- Mg3Ag7Hg2 (P4/mmm), (112) surface: r²SCAN WF 4.12 eV
- trigonal SrCa2Sb2 (#164): AFQMC on cohesion (against r2SCAN+rVV10) ΔE_coh (AFQMC − DFT) -0.29 eV atom⁻¹
- orthorhombic Ba2CuF6 (#64): r2SCAN+U (remark: the magnetic order is undecided) net magnetic moment μ 0.11 μ_B/atom
- rhombohedral ZrNb3C4 (#166): r²SCAN crystallographic density D_x 7.44 g/cm3, energy relative to competing phases 9 meV per atom, atomisation energy per atom 7.66 eV atom⁻¹, density of states at the Fermi level 0.34 per eV per atom